Calculated properties

copper dialuminide [I4/mcm, tetragonal], O_i migration / RPBE on rescaled r2SCAN geometries (remark: not checked against measurements) / migration barrier for 3D diffusion without ZPE correction: 1.70 eV / migration energy E_m for three-dimensional diffusion including r2SCAN ZPE: 1.68 eV
an isolated pair of neutral Mg and Pt atoms, lowest electronic state found, relative to the separate atoms / scalar-relativistic ωB97M-V (remark: not checked against measurements) / two-body interaction energy at 0.6 Å separation: 762.3 eV / two-body interaction energy at 0.7 Å separation: 449.6 eV / two-body interaction energy at 0.8 Å separation: 276.2 eV
α-cristobalite SiO2(101) with a single-silanol density of 4.9 nm⁻², band of the symmetric Si-O stretch of O bonded to two Si (mixed with the symmetric Si-C stretch of CH3 bonded to Si; rock of CH3 bonded to Si; one mode per cell) at the reacting site after the step O-H* + SiMe2(NMe2)2 → O-SiMe2(NMe2)* + HNMe2, 1.6 nm² cell / PBEsol (remark: the product may have lower forms) / mean bond distance of the stretching bonds: 1.634 angstrom
wurtzite AlN [P63mc], C on Al's site, charge +2, spin 1/2, about Cs symmetry, nucleus: Al with 4 N at 1.88 to 1.90 Å, 3.37 Å from the atom with the most spin / PBEsol on HSE06 geometries / ²⁷Al C_Q: 1.75 MHz / Voronoi spin population of the atom: 0.000 electrons
interstitial O in a-InGaZnO4 cooled at a rate of 270 K ps⁻¹, at a site where it rests at charge 0 as a peroxide ion, with O bonded to Ga at 2.05 Å, and O bonded to Zn at 1.98 Å, In at 2.28 Å, In at 2.29 Å, Fermi level at the conduction band minimum, against ½O2 / HSE06 (relaxed in HSE06) (remark: a learned potential made the glass; not checked against measurements, and a related check on crystals missed; one site in one model; includes a lasting rearrangement of the glass; a lower form of another sort isn't counted) / formation energy in charge state -1: 0.40 eV
surface reaction Al(CH3CH(CH2)CH3)[MeC(NMe)2]* → Al(CH3CH(CH2)CH3)* + MeC(NMe)2* on CoAl(110) terminated by Al and Co, Me-amd: N,N'-dimethylacetamidinate / harmonic transition-state theory on rev-vdW-DF2 (remark: this method missed its lab check on barriers) / log10 of the forward rate coefficient in s⁻¹ at 200 °C: 9.5 / log10 of the forward rate coefficient in s⁻¹ at 300 °C: 9.9 / log10 of the forward rate coefficient in s⁻¹ at 400 °C: 10.1 / log10 k_b (s⁻¹ per site, unit coverages) at 300 °C: 9.0
the aqueous cleavage of the Ge-O bond of Ge(OH)2F-OSiH3 (a cluster model of SiGe's oxide) by HF2⁻, 3 further explicit waters, etchant at 1 mol/L, associative path / LC-ωPBE-D3(BJ)/SMD//B3LYP-D4 (remark: this method missed its lab check; in ωB97M-V/SMD it lies below a neighboring minimum, so is no barrier from that side) / Gibbs free energy change at 25 °C from the isolated reactants to the third transition state (transfer of hydrogen): 3.3 kJ/mol
Ca_Hf at the 180° domain wall on (010) in polar orthorhombic Hf0.5Zr0.5O2 (space group Pca2_1), with the tetragonal pattern reversed and the polar layers in register, which is locally Pbca, cations ordered in planes that alternate along c, charge -2, defect at (0, 0, 0) of the non-polar parent's cell, one defect per 53 Å² of wall / HSE06 on r2SCAN+rVV10 geometries (remark: not checked against measurements; uncorrected for its images' field, which can attract the wall) / E_bind (defect–wall, positive when attractive): 0.079 eV / defect energy offset between the two domains, magnitude: 0.001 eV